First-principles data

r2SCAN+rVV10//rev-vdW-DF2 run on Cp abstraction from adsorbed AlCpCl2, giving adsorbed AlCl2 and adsorbed Cp, on Al/Ru-terminated RuAl(110) (remark: this method puts whole depositions too far uphill; an adsorbate's ring lies on the surface, and has nearly left its metal; the slab's lower magnetic state isn't used) finished: reaction energy (each species adsorbed separately) = 0.11 eV
r2SCAN+rVV10 run on clean rutile GeO2(110) surface, etch step *GeCl + HCl(g) → *GeCl-Cl + H (on 1 O) (HCl splitting its H-Cl bond; once the site has reacted with 1 HCl), lateral cell size: 1.07 nm² (remark: not checked against measurements; other bonds change too; sensitive to the slab's thickness) finished: reaction energy (from the separated reactants to the product) = -1.51 eV